Simulation summary

Cd$_{4}$MgTe$_{5}$ (R3m, No. 160), As-for-Te substitution (site 5 of 5), 1 of 20 replaced / DFT (PBEsol) / substitutional energy 1.57 eV
Pt2Ge (I4/mmm), Al substituting for Ge, 1 in 8 / MACE-MPA-0 (machine-learned potential) / substitutional energy -1.25 eV
Al$_{3}$Ga$_{3}$Nb$_{2}$ (P$\bar{4}$m2, No. 115), W-for-Nb substitution, 1 of 8 replaced / HSE06 hybrid DFT (remark: doubtful: it includes the strain energy of another functional's geometry) / substitutional energy 1.70 eV
FeMn$_{3}$Hf$_{2}$ (R$\bar{3}$m, No. 166), Mg-for-Mn substitution, 1 of 12 replaced / HSE06 hybrid DFT (remark: doubtful: it includes the strain energy of another functional's geometry) / substitutional energy -0.16 eV
NiPdMgO$_{4}$ (Imma, No. 74), Ir-for-Pd substitution, 1 of 4 replaced / r2SCAN meta-GGA (remark: doubtful) / substitutional energy -0.75 eV
Sn$_{8}$IrCa$_{2}$ (P4/mmm, No. 123), Y-for-Ca substitution, 1 of 8 replaced / LAK (remark: doubtful: it includes the strain energy of another functional's geometry) / substitutional energy -0.09 eV
rock-salt cadmium(II) sulfide, Ge-for-Cd substitution, 1 of 27 replaced / r2SCAN+D3(BJ) (remark: doubtful) / substitutional energy 0.93 eV
Ru$_{3}$Ti$_{2}$Sb$_{2}$ (R3m, No. 160), As-for-Sb substitution (11-fold site), 1 of 14 replaced / HSE06 hybrid DFT (remark: doubtful: it includes the strain energy of another functional's geometry) / substitutional energy 0.19 eV
antiperovskite SnBa$_{3}$O (Pm$\bar{3}$m, No. 221), Br-for-O substitution, 1 of 8 replaced / r2SCAN+rVV10 (remark: doubtful: it includes the strain energy of another functional's geometry) / substitutional energy 3.48 eV
MgTe (F-43m), Si substituting for Te, 1 in 16 / WC (remark: doubtful: it includes the strain energy of another functional's geometry) / substitutional energy 4.43 eV
InMn$_{8}$Nb$_{3}$ (P3m1, No. 156), W-for-Nb substitution (next to 1 In, 12 Mn and 3 Nb), 1 of 9 replaced / SevenNet-l3i5 (machine-learned potential) / substitutional energy 0.77 eV
titanium(III) oxybromide (Pmmn, No. 59), Se-for-Br substitution, 1 of 8 replaced / TM (remark: doubtful: it includes the strain energy of another functional's geometry) / substitutional energy 0.86 eV
Na4RuH6 (R-3c), Fe substituting for Ru, 1 in 4 / DFT (PBEsol) / substitutional energy 0.84 eV
RhCaN (P4$_{2}$/mmc, No. 131), Ir-for-Rh substitution, 1 of 8 replaced / AM05 (remark: doubtful: it includes the strain energy of another functional's geometry) / substitutional energy 0.01 eV
AgKRbP (Amm2, No. 38), Sr-for-Rb substitution, 1 of 8 replaced / DFT (PBEsol) (remark: doubtful) / substitutional energy -0.15 eV
GaBP$_{2}$ (P3m1, No. 156), Si-for-B substitution (site 2 of 2), 1 of 8 replaced / PET-OMat-S+D3(BJ) (machine-learned potential) / substitutional energy 0.15 eV